First-principles data

At the GGA-PBEsol level, In$_{2}$Al$_{4}$As$_{5}$Sb (P3m1) shows an electron effective mass of 0.05 electron masses.
At the r2SCAN+D3(BJ) level, CO$_{2}$ (P4$_{2}$/mnm) (at 0.5 gigapascals) shows an electron effective mass of 0.71 electron masses.
At the r²SCAN level, Li$_{2}$SrGeSe$_{4}$ (I$\bar{4}$2m) (at 2 gigapascals) shows an electron effective mass of 0.37 electron masses.
At the r2SCAN+D3(BJ) level, C$_{2}$H$_{5}$N$_{11}$O$_{2}$ (P$\bar{1}$) (at 3 gigapascals) (remark: doubtful) shows an electron effective mass of 6.99 electron masses.
At the GGA-PBEsol level, Ga8AsP3Sb4 (C2) (on the lattice of Al8AsP3Sb4) shows an electron effective mass of 0.03 electron masses.
At the PBEsol+D3 level, C3H20N4O10 (Fmm2) (at 2 GPa) (remark: doubtful) shows an electron effective mass of 0.66 electron masses.
According to r2SCAN+D3(BJ), C$_{16}$H$_{11}$N$_{3}$ (P$\bar{1}$) (at 3 gigapascals) has an electron effective mass of 3.88 electron masses.
According to HSE06+D3(BJ), CI$_{3}$F (Pnma) (at 4.5 gigapascals) (remark: doubtful) has an electron effective mass of 1.25 electron masses.
According to optB88-vdW, HgCN2 (P21/c) (at 2 GPa) (remark: doubtful) has an electron effective mass of 0.84 electron masses.
According to HSE06+D3, C$_{6}$H$_{10}$S$_{2}$ (P2$_{1}$/c) has an electron effective mass of 0.82 electron masses.
At the r²SCAN level, LiCa$_{2}$CuO$_{4}$ (P4/mmm) shows an electron effective mass of 1.22 electron masses.
According to BLYP+D3, LuAgS2 (I41md) (at 3 GPa) (remark: doubtful: the result may have an error that comes from the set-up or the analysis) has an electron effective mass of 0.38 electron masses.